Simulation summary

crystal	symmetry	system	theory	remark	result
monoclinic O6Si2Zr	No. 15	-	DFT-r2SCAN	-	bulk elastic modulus 100 GPa
tetragonal CaIn6Ni4(101) slab	No. 121	no spin	DFT-r2SCAN	-	E_surf 1.18 J m⁻²
tetragonal HgLiRbS2	No. 119	-	DFT-r2SCAN	-	modulus of rigidity (G) 14 GPa; elastic modulus 36 GPa
orthorhombic Bi2In2La	No. 63	-	HSE06 with spin-orbit coupling	-	calculated band gap Eg 0.00 eV
monoclinic NiPtSi2	No. 11	-	DFT-r2SCAN	-	formation enthalpy -0.59 eV atom⁻¹
orthorhombic CuGa5Rh6	No. 65	-	the RPA on a reaction (on r2SCAN's orbitals)	-	RPA reaction energy for release of solid Ga 1.59 eV per Ga atom
orthorhombic Cs3H2Sb	No. 62	-	diffusion Monte Carlo on cohesion (with LDA's fixed nodes, against r2SCAN)	-	DMC correction to the cohesive energy 0.07 eV atom⁻¹
cubic InNY3	No. 221	-	the RPA on formation and cohesion (on r2SCAN's orbitals)	from fcc In	compound formation energy from RPA total energies -1.16 eV atom⁻¹